Calculated properties

formula  symmetry  system  method  E_form [eV]
TmFe4Si2  Pnnm  v(Fe)^{×}, μ_Fe at the Fe-rich limit  r²SCAN  1.59
La2IrO6  P2_12_12_1  v(O)^{×}, μ_O at the O-rich limit  r²SCAN  1.88
SrMg2Ag  Cmcm  neutral Sr vacancy, Sr-rich  r²SCAN  2.16
Ca4Ag3Zn  Pmm2  v(Ca)^{×}, μ_Ca at the Ca-rich limit  r²SCAN  1.99
osarsite (OsAsS)  P21/c  neutral As vacancy, As-rich  r2SCAN+rVV10  4.17
InMoO4  Cmmm  v(O)^{×}, μ_O at the O-rich limit  r²SCAN  4.42
CuCd2GaTe4  I-42m  v(Cd)^{×}, μ_Cd at the Cd-rich limit  r2SCAN+rVV10  1.75
Y3RhGa3  Cmcm  v(Ga)^{×}, μ_Ga at the Ga-rich limit  r²SCAN  1.59
BaSrFe4O8  P-31m  v(O)^{×}, μ_O at the O-rich limit  r2SCAN+U  3.22
ilmenite-type ZnGeO3  R-3  neutral Zn vacancy, Zn-rich  r²SCAN  6.82
TiSiO4  F-43m  v(O)^{×}, μ_O at the O-rich limit  HSE  5.73
Ba4LaO5  I4  v(O)^{×}, μ_O at the O-rich limit  r2SCAN+rVV10  6.81